Simulation summary

rock salt BaPo was studied in HSE06, where its computed bandgap energy equals 2.06 eV.

Within HSE06, In4SnO7 (Pmn21) is found to have a computed bandgap energy of 2.05 eV.

a (201)-oriented Sc₂Au₂Sn surface (P4/mbm, No. 127) was studied in r²SCAN, where its work function φ equals 3.68 eV.

Within r²SCAN, MnPt₂ (I4₁/amd, No. 141) is found to have a mass density of 16.51 g/cm^3, an energy relative to competing phases of 1 meV atom⁻¹, an energy of cohesion of 5.46 eV atom⁻¹ and a DOS at E_F of 0.35 per eV per atom.

Within r²SCAN, ZrNiSn half-Heusler is found to have a ΔH_f of -0.75 eV atom⁻¹.

Within r2SCAN+rVV10, CaBi₂O₄ (C2/m, No. 12) is found to have a shear modulus G of 32 GPa and a modulus of elasticity in tension of 81 GPa.

Sc₁₂Co₆Sb (Im3̄, No. 204) was studied in r²SCAN, where its V/N equals 19.1 Å3/atom.

Within r2SCAN+rVV10, BaIBr (Pnma) is found to have a bulk modulus B of 30 GPa.

Within G0W0 from r2SCAN, before the exciton, Mg2ScSbO6 (R3) is found to have a computed E_g (G0W0, no excitonic correction) of 6.64 eV.

Within r2SCAN+rVV10, TlYS2 (R-3m) is found to have a V/N of 25.8 Å3/atom.

Er2Tc3Os (P63/mmc) was studied in PBEsol+DMFT at 600 K with a fixed double counting (remark: 4f levels left out), where its magnetic-ion character at the poorer band edge in DMFT, set to 0 if gapless or if a wide band determines the gap equals 0.00 %.

Within HSE06, KSc₂F₇ (Cmmm, No. 65) is found to have a computed minimum direct energy gap of 8.43 eV.

BaSm₂NiO₅ (Immm, No. 71) was studied in r2SCAN+U (remark: 4f moments left out), where its magnetic moment equals 0.00 Bohr magnetons per atom.

Within r2SCAN+DMFT at 600 K with a fixed double counting, paramagnetic, Re₃Fe (Pm3̄m, No. 221) is found to have a DMFT gap in the paramagnetic phase of 0.0 eV, a correlation-induced mass enhancement calculated with DMFT of 1.41, a DMFT Sommerfeld coefficient per mole of formula units of 10.6 mJ/(mol K²), a largest single-axis instantaneous local moment from dynamical mean-field theory of 1.86 μB and a largest long-lived local moment along one axis in paramagnetic DMFT of 0.57 μB.

a (101̄2)-oriented α-Si₃N₄ surface was studied in r2SCAN+rVV10, where its surface energy equals 3.14 J/m². As measured, Si3N4 (phase not stated) has a mean surface energy of 1.8 J/m² (clean powder surface).

LiSnF₅ (C2/c, No. 15) was studied in r²SCAN, where its shear modulus G equals 11 GPa and its modulus of elasticity in tension equals 28 GPa.